First-principles data

formula & case & method & result \\
\hline
polar orthorhombic (Pca21) HfO2 with Gd on 6.25% of the cation sites and compensating vacancies on 1.56% of the O sites & (111) film at 0% biaxial strain, one quasi-random Hf30Gd2O63 cell & r²SCAN+rVV10 & effective coordination number of Gd 6.4; mean bond length of Gd 2.291 Å; effective coordination number of Hf 6.7; mean bond length of Hf 2.129 Å; effective coordination number of O 3.4; mean bond length of O 2.134 Å \\
t-ZrO$_2$:Gd (P42/nmc) with 6.25% Gd on the cation sublattice and 1.56% charge-compensating V_O on the O sublattice & epitaxially strained to the (001) plane of the polar phase at 0% biaxial strain, in its own lowest-energy orientation, single Zr$_{30}$Gd$_2$O$_{63}$ SQS & r²SCAN+rVV10 & effective coordination number of Gd 7.7; mean bond length of Gd 2.347 Å; effective coordination number of Zr 6.5; mean bond length of Zr 2.151 Å; effective coordination number of O 3.3; mean bond length of O 2.160 Å \\
gadolinium- and fluorine-doped tetragonal ZrO$_2$ (space group P42/nmc) with Gd on 6.25% of the cation sites and F on 3.12% of the anion sites & no applied stress, one SQS realization with cell contents Zr$_{30}$Gd$_2$O$_{62}$F$_2$ & r²SCAN+rVV10 & effective coordination number of Gd 7.7; mean bond length of Gd 2.335 Å; effective coordination number of Zr 6.6; mean bond length of Zr 2.153 Å; effective coordination number of O 3.3; mean bond length of O 2.160 Å \\
polar Pca2₁ Hf$_{0.5}$Zr$_{0.5}$O$_2$ containing Gd on 6.25% of cation sites together with compensating O-site vacancies on 1.56% of O sites & epitaxially strained to the (001) plane of the polar phase at -2% biaxial strain, in its own lowest-energy orientation, single Hf$_{15}$Zr$_{15}$Gd$_2$O$_{63}$ SQS & r²SCAN+rVV10 & effective coordination number of Gd 6.4; mean bond length of Gd 2.292 Å; effective coordination number of Hf 6.7; mean bond length of Hf 2.129 Å; effective coordination number of Zr 6.6; mean bond length of Zr 2.139 Å \\
polar orthorhombic (Pca21) Hf0.5Zr0.5O2 with Y on 3.12% of the cation sites, Gd on 3.12% of the cation sites and compensating vacancies on 1.56% of the O sites & stress-free, one quasi-random Hf15Zr15YGdO63 cell & r²SCAN+rVV10 & effective coordination number of Gd 6.1; mean bond length of Gd 2.291 Å; effective coordination number of O 3.4; mean bond length of O 2.140 Å \\
Gd,Ti-codoped t-Hf$_{0.5}$Zr$_{0.5}$O$_2$ (P42/nmc) with 6.25% Gd and 3.12% Ti on the cation sublattice and 1.56% of O sites vacant for charge compensation & no applied stress, one SQS realization with cell contents Zr$_{15}$Hf$_{14}$Gd$_2$TiO$_{63}$ & r²SCAN+rVV10 & effective coordination number of Gd 7.9; mean bond length of Gd 2.344 Å; effective coordination number of Hf 6.9; mean bond length of Hf 2.148 Å; effective coordination number of Zr 6.5; mean bond length of Zr 2.147 Å \\
P21/c-phase ZrO$_2$ with 6.25% of cation sites Gd, 3.12% of cation sites Ti and 1.56% of O sites vacant to compensate charge & no applied stress, one SQS realization with cell contents Zr$_{29}$Gd$_2$TiO$_{63}$ & r²SCAN+rVV10 & effective coordination number of Gd 6.7; mean bond length of Gd 2.290 Å; effective coordination number of Zr 6.6; mean bond length of Zr 2.140 Å; effective coordination number of Ti 5.3; mean bond length of Ti 1.965 Å \\